First-principles data

r²SCAN run on La3Zr2N5I2 [I4/mmm] finished: formation enthalpy = -1.8 eV per atom
r2SCAN+U run on KNaCoO3 [C2/c] finished: volume per atom = 13 Å^3/atom
r²SCAN run on Mn3AuN [Pm-3m] (remark: the magnetic order is undecided) finished: energy change from FM to the most stable non-FM ordering = 2 meV per magnetic atom
r2SCAN+U run on MnCm2O4 [I4/mmm] finished: largest atom-resolved magnetic moment = 6.39 μ_B, μ_0M_s = 0.00 T, energy change from FM to the most stable non-FM ordering = -38 meV per magnetic atom